{"compound": "Sr4GeS5", "space_group": "I4, No. 79", "system": "P = 2 GPa", "method": "HSE06", "calculated Eg (direct) [eV]": 3.447}
{"compound": "Rb2NaZrOF5", "space_group": "I4mm, No. 107", "method": "PBEsol", "C33 [GPa]": 64.92, "C44 [GPa]": 21.97, "VRH Poisson's ratio": 0.261, "longitudinal acoustic velocity (polycrystalline average) [km/s]": 4.144, "speed of sound (shear waves, polycrystal) [km/s]": 2.358, "Debye temperature from elastic wave velocities [K]": 306.4}